| formula | symmetry | functional | heat of formation [eV per atom] |
|---|---|---|---|
| BaCu₂B₂ (barium copper boride) | I4/mmm | r2SCAN meta-GGA | 0.20 |